Computed values

0.5 ML O(3-fold hollow)/Mo(110)-(2×1), S atom (bonded to H and C, and to 2 Mo of the surface) of intact adsorbed EtSH, surface concentration Γ = 0.89 nm⁻²
functional: r2SCAN+rVV10
remark: at best metastable, as a reacted form is lower
r(S-H): 1.36 Å
r(S-C): 1.83 Å
smallest r(S–Mo) to a substrate atom: 2.45 Å
longest adsorbate–surface S–Mo bond: 2.47 Å
perpendicular height above the outermost heavy atom of the adsorbate-free substrate: 1.0 Å

zinc blende Si0.5Ge0.5, Cu_Si defect, chemically ordered alloy, most stable configuration at every charge state
functional: DD-r2SCAN
remark: the spin is unsure; not checked against measurements
one third of the trace of the isotropic elastic dipole tensor, Tr(P)/3, in the 0 charge state (positive if the defect expands the lattice): -0.5 eV